Calculated properties

[r2SCAN] NbTaC2 [P4mm]: mean atomic volume = 11.2 Å3/atom
[r2SCAN+SOC] Al3Si2Y3Zn [P-62m, #189]: heat of formation = -0.66 eV per atom
[PBEsol] CGa2Ti6 [P4/mmm, #123], [001] axis strained by +2%, remaining dimensions unchanged: average DOS within approximately ±0.2 eV of the Fermi level = 1.033 states/eV per atom, strain energy Es = 3.660 meV/atom, σ (uniaxial, tension positive) = 3.813 GPa
[HSE06] AgInSb [Ima2, #46] (remark: doubtful: it includes the strain energy of another functional's geometry): heat of formation = 0.06 eV per atom
[PBEsol] Cl4Fr2INa3 [Cm, #8]: heat of formation = -1.76 eV per atom
[r2SCAN] D022 Pd3Ta [I4/mmm, #139], biaxial ε∥ = +3%, (001) plane: lowest ω_opt(Γ) (< 0 if imaginary) = 107.9 1/cm
[PBEsol] Cu6SnTeSe4S4 [Imm2]: lowest ω_opt(Γ) (< 0 if imaginary) = -32.75 1/cm
[r2SCAN] Au6CdPd [I4/mmm, #139], at a pressure of 6 GPa: average DOS within approximately ±0.2 eV of the Fermi level = 0.280 states/eV per atom